DFT results

With MACE-MPA-0 (machine-learned potential), we obtain for AlAu9Sn2 (P4/mmm, tetragonal) (remark: without LO-TO splitting) a highest-frequency Γ mode without LO–TO splitting of 169 1/cm.
With PBEsol, we obtain for B1 CHf (remark: without LO-TO splitting) a highest-frequency Γ mode without LO–TO splitting of 451 1/cm.